oxygen interstitial (O_i) in amorphous InGaZnO₄, at a site where it rests at charge 0 as a peroxide ion, with O bonded to Ga at 1.84 Å, In at 2.18 Å, and O bonded to Zn at 1.98 Å, Zn at 2.02 Å, Fermi level at the conduction band minimum, against ½O2
functional: DD-PBE0
remark: a learned potential made the glass; not checked against measurements, and a related check on crystals missed; one site in one model
formation energy (charge 0): 1.02 eV
formation energy (charge -2): -1.77 eV

BCl adsorbed on the Rh(111) surface
functional: RPBE//rev-vdW-DF2
remark: the same calculation in rev-vdW-DF2 missed its lab check
formation energy (against BH3(g), HCl(g) and H2(g)): -2.32 eV

O₂ molecule at an interstitial site in amorphous InGaZnO with an In:Ga:Zn ratio of 1:1:2, avg. of sites next to voids, EC − EF = 0, ref. O₂(g)
functional: r2SCAN
remark: a learned potential made the glass; not checked against measurements, and a related check on crystals missed; without dispersion
formation energy (charge 0): 0.55 eV
formation energy (charge -1): 0.21 eV
formation energy (charge -2): -0.14 eV

SiClI₂ adsorbed on the Si-terminated (112) surface of tetragonal MoSi₂
functional: rev-vdW-DF2
remark: this method missed its lab check
formation energy (against HCl(g), SiH4(g), HI(g) and H2(g)): -3.59 eV

ZrCpCl adsorbed on Si-terminated ZrSi2(021) (axes c < a < b)
functional: rev-vdW-DF2
remark: this method missed its lab check
formation energy (against Zr(s), CH4(g), HCl(g) and H2(g)): 1.23 eV

cyclo[C(CH)CCCCHCH] adsorbed on Ru(10-15)
functional: optB88-vdW//rev-vdW-DF2
remark: the same calculation in rev-vdW-DF2 missed its lab check
formation energy (against CH4(g) and H2(g)): 7.44 eV

interstitial C near the interface of SiO2 on the polar faces of 4H-SiC, 4.5 Å into the amorphous SiO2 from interface 2, the C face, (000-1), of 4H-SiC against SiO2, bonded to 1 O + 1 Si at charge +2, bonded to 1 O + 2 Si at charge -2, Fermi level at the VBM of 4H-SiC, against graphite
functional: r2SCAN
remark: one site in one model; includes a wider rearrangement of the stack; probably a metastable form; not converged with the cell's size; not checked against measurements
formation energy (charge +2): 4.69 eV

atomic H adsorbed on Si-terminated CoSi2(111) precovered with 13.5 Si per nm², 1.12 nm² of surface per periodic cell
functional: RPBE//rev-vdW-DF2
remark: the same calculation in rev-vdW-DF2 missed its lab check on clean surfaces
formation energy (against H2(g)): -0.32 eV
change in adsorption energy from the clean surface (positive if weaker): -0.05 eV

N₂ molecule at an interstitial site in amorphous InGaZnO with an In:Ga:Zn ratio of 3:1:2, EF = E_CBM, with respect to N₂(g), site bordering a void, geometry at charge 0: N₂ molecule, both N atoms without metal bonds
functional: r2SCAN
remark: a learned potential made the glass; not checked against measurements; without dispersion; one site in one model
formation energy (charge 0): 0.56 eV

MoI adsorbed on Si-precovered Mo(110) with 14.3 Si atoms per nm², 1.12 nm² of surface per periodic cell
functional: rev-vdW-DF2
remark: this method missed its lab check on clean surfaces; the surface itself rearranges; an adsorbed state may be short-lived
formation energy (against Mo(s), HI(g) and H2(g)): -1.43 eV
change in adsorption energy from the clean surface (positive if weaker): 0.00 eV

SiH3SiH2SiH2 adsorbed on Sc/Si-terminated ScSi(010) (axes c < a < b)
functional: rev-vdW-DF2
remark: this method missed its lab check; the program warned about an electronic state
formation energy (against SiH4(g) and H2(g)): -1.96 eV

Ir(CH3C(O)CHC(CH2)O)(CO)2 adsorbed on Si-terminated IrSi(011) (axes b < a < c)
functional: RPBE//rev-vdW-DF2
remark: the same calculation in rev-vdW-DF2 missed its lab check; a bond is so stretched that an adsorbate may be little more than its pieces
formation energy (against Ir(s), CH4(g), H2O(g) and H2(g)): 9.51 eV

Ir (space group Fm3̄m), Irᵢ center, two Ir atoms sharing one Ir site, pair axis roughly ∥ ⟨100⟩
functional: r2SCAN
remark: not checked against measurements
formation energy: 8.71 eV

cyclo[C(CH3)(Si)CHCHCHCH] adsorbed on Si-terminated PtSi(011) (axes b < a < c)
functional: rev-vdW-DF2
remark: this method missed its lab check
formation energy (against CH4(g), SiH4(g) and H2(g)): 5.05 eV

CH₃N(C)CH₂CN(CH)CH₃ adsorbed on the Ni(111) surface
functional: rev-vdW-DF2
remark: this method missed its lab check
formation energy (against CH4(g), NH3(g) and H2(g)): 6.76 eV

CN on Co/Si-terminated CoSi(100)
functional: rev-vdW-DF2
remark: this method missed its lab check
formation energy (against CH4(g), NH3(g) and H2(g)): 2.28 eV